Calculated properties

Formula  Case  Functional  Remark  Result
reaction Al(CH3)3* → Al(CH3)2* + CH3* on Al-terminated γ-TiAl(110) precovered with 4.4 N(CH3)2 per nm²  cell cross-section 1.37 nm^2  harmonic transition-state theory on rev-vdW-DF2  this method missed its lab check on clean surfaces' barriers; the saddle has no imaginary mode on a rigid slab; the layer rearranges into a higher form than its reference, and a lower one may exist  log10(sr) at 300 °C, with sr the reactive sticking coefficient without blocking by the layer -16.3
SiH3N(CH3)2* → SiH2N(CH3)2* + H* on O-precovered, Si-terminated tetragonal WSi2(112) (12.9 O/nm²)  cell cross-section 1.24 nm^2  harmonic transition-state theory on rev-vdW-DF2  this method missed its lab check on clean surfaces' barriers; the surface itself rearranges; may include a further rebuilding of the surface; any barrier to entering the layer is left out; may be too fast, as any rise to the separated fragments isn't counted  log10(sr) at 300 °C, with sr the reactive sticking coefficient without blocking by the layer -5.3
the reaction Si2Cl6* → 2 SiCl3* on Si-terminated CoSi2(111) precovered with 8.1 Cl per nm²  1.12 nm² cell  harmonic transition-state theory on rev-vdW-DF2  this method missed its lab check on clean surfaces' barriers; the barrier may be too high, as the path starts above the reactants' lowest state; the layer rearranges into a higher form than its reference, and a lower one may exist; only an estimate, as no saddle converged; may be too fast, as any rise to the separated fragments isn't counted; further bonds break past the saddle  log10(sr) at 300 °C, with sr the reactive sticking coefficient without blocking by the layer -52.4
conversion of adsorbed CH3CH(CH3)OH to adsorbed CH3C(CH3)OH plus adsorbed hydrogen on Ru(0001) covered beforehand by 1.3 DMBD per nm²  1.59 nm² cell, dmbd: 2,3-dimethylbutadiene  harmonic transition-state theory on RPBE//rev-vdW-DF2  any barrier to entering the layer is left out; may be too fast, as any rise to the separated fragments isn't counted  log10(sr) at 300 °C, with sr the reactive sticking coefficient without blocking by the layer -14.8
the reaction AlH(CH3)2* → AlH(CH3)* + CH3* on Al-terminated RuAl(100) precovered with 11.2 CO per nm²  1.07 nm² cell  harmonic transition-state theory on rev-vdW-DF2  this method missed its lab check on clean surfaces' barriers; the layer rearranges into a higher form than its reference, and a lower one may exist; the barrier may be too low, as DFT didn't follow the whole path  log10(sr) at 300 °C, with sr the reactive sticking coefficient without blocking by the layer -20.7
bond scission CH3CH2I* → C2H5* + I* on Mo(110) bearing 1.1 coadsorbed toluene per nm²  cell cross-section 1.75 nm^2  harmonic transition-state theory on r²SCAN+rVV10//rev-vdW-DF2  the same calculation in rev-vdW-DF2 missed its lab check on clean surfaces' barriers; any barrier to entering the layer is left out; further bonds break past the saddle  log10(sr) at 300 °C, with sr the reactive sticking coefficient without blocking by the layer 0.0
NbBr5* → NbBr4* + Br* on Cl-precovered, Si-terminated NbSi2(10-12) (7.8 Cl/nm²)  cell cross-section 1.53 nm^2  harmonic transition-state theory on rev-vdW-DF2  this method missed its lab check on clean surfaces' barriers; the layer has a lower arrangement that the search missed; the surface itself rearranges; the layer rearranges into a higher form than its reference, and a lower one may exist; any barrier to entering the layer is left out; may be too fast, as any rise to the separated fragments isn't counted  log10(sr) at 300 °C, with sr the reactive sticking coefficient without blocking by the layer -6.0
surface reaction IrF6_ads → IrF5_ads + F_ads on Ir(111) with 21.3 × 10¹⁴ cm⁻² of preadsorbed B  cell cross-section 1.03 nm^2  harmonic transition-state theory on rev-vdW-DF2  this method missed its lab check on clean surfaces' barriers; the surface itself rearranges; the search may have missed a lower arrangement of the layer; may be too fast, as any rise to the separated fragments isn't counted  log10 of the reactive sticking coefficient at 300 °C 0.0
reaction chd* → cyclo[CH2CHCHCHCHCH]* + H* on Rh(111) precovered with 1.9 (EtCp) per nm²  1.57 nm² cell, chd: 1,3-cyclohexadiene  harmonic transition-state theory on rev-vdW-DF2  this method missed its lab check on clean surfaces' barriers; any barrier to entering the layer is left out; may be too fast, as any rise to the separated fragments isn't counted  log10(sr) at 300 °C, with sr the reactive sticking coefficient without blocking by the layer 0.0
SiH4* → SiH3* + H* on F-precovered, Si-terminated tetragonal MoSi2(112) (16.9 F/nm²)  cell cross-section 1.24 nm^2  harmonic transition-state theory on optB88-vdW//rev-vdW-DF2  the same calculation in rev-vdW-DF2 missed its lab check on clean surfaces' barriers; the layer has a lower arrangement that the search missed; the surface itself rearranges; the layer rearranges into a higher form than its reference, and a lower one may exist; may include a further rebuilding of the surface  log10(sr) at 300 °C, with sr the reactive sticking coefficient without blocking by the layer -15.4
the reaction AlH(CH3)2* → AlH(CH3)* + CH3* on Al-terminated Al3Ti(110) precovered with 8.6 Br per nm²  1.4 nm² cell  harmonic transition-state theory on r²SCAN+rVV10//rev-vdW-DF2  the same calculation in rev-vdW-DF2 missed its lab check on clean surfaces' barriers; the layer has a lower arrangement that the search missed; the barrier may be far too high, as the path may not begin at the reactant's lowest pose; the surface itself rearranges; counts from the reactant's rearranged layer; may include a further rebuilding of the surface; only an estimate, as no saddle converged  log10(sr) at 300 °C, with sr the reactive sticking coefficient without blocking by the layer -12.1
surface reaction SiH2Cl2* → SiHCl2* + H* over MnP-structured RhSi(011), Si-terminated, axes b < a < c, with a preadsorbed F density of 10.1 per nm²  cell cross-section 1.58 nm^2  harmonic transition-state theory on optB88-vdW//rev-vdW-DF2  the same calculation in rev-vdW-DF2 missed its lab check on clean surfaces' barriers; the layer has a lower arrangement that the search missed; the surface itself rearranges; counts from the reactant's rearranged layer; may include a further rebuilding of the surface; any barrier to entering the layer is left out  log10(sr) at 300 °C, with sr the reactive sticking coefficient without blocking by the layer -1.1